Simulation summary

Na₂LiNb₂O₆ (C2/m) / DFT (r2SCAN) / calculated band gap 0.78 eV
Pa₂CoAl₃ (P6₃/mmc), ISPIN = 1 / DFT (r2SCAN) / density 9.22 g/cm³ / cohesive energy 5.03 eV/atom / states at Fermi level 0.553 per eV per atom